adsorbate-free W (110) facet, surface W atom (bonded to 10 W, and to 2 C of the adsorbate; 0.1 Å above the adsorbate-free surface's top heavy atom) beside intact adsorbed ZrCp(NMe2)3, adsorbate coverage of 0.88 per nm² by r²SCAN ΔSCF on r²SCAN+rVV10 geometries (remark: its lab check passed, but had no case like this; partly dissociated, with a bond stretched by over 18%) => W 4f7/2 BE (vs. EF, one-point calibration to experiment) 31.33 eV, W 4f7/2 core-level shift with respect to the substrate line -0.06 eV, ΔBE_initial(W 4f7/2) vs. substrate peak 0.10 eV, ΔBE_final(W 4f7/2) vs. substrate peak -0.16 eV